Computed values

crystal, case, functional, remark, O 1s XPS binding energy shift (initial-state approximation) referenced to the mean of all O sites in the defect-free film [eV], "initial-state contribution to the O 1s binding energy shift, referenced to the same atom with no defect present [eV]"
amorphous phase of InGaZnO₄ (3 K/ps quench), "O atom (bonded to 3 In and 1 Ga; 3.81 Å from the defect) at an O vacancy (charge +2; the missing O was bonded to 2 In, 1 Ga and 1 Zn; nearest metals Zn at 2.0 Å, In at 2.4 Å, Ga at 2.6 Å, In at 2.8 Å and Zn at 3.2 Å)", r2SCAN meta-GGA, "not checked against measurements; a learned potential made the glass; without the cell's charged background, about 0.2 eV higher per unit of positive charge; with the core hole its sign may differ", 0.87, 0.17